Simulation summary

formula, space group, method, transverse speed of sound in a polycrystal [km/s], elastic Debye temperature [K]
CdZn3Te2Se2, Amm2, PBEsol, 1.970, 220.3